Computed values

rev-vdW-DF2 predicts that NCCHO adsorbed on the Cu (111) facet has a shortest bond from adsorbate N to surface Cu of 1.95 Å, a shortest bond from adsorbate C to surface Cu of 2.02 Å, a N-C bond length within the adsorbate of 1.26 Å, a C-C bond length within the adsorbate of 1.47 Å, a C-H bond length within the adsorbate of 1.11 Å and a C-O bond length within the adsorbate of 1.23 Å.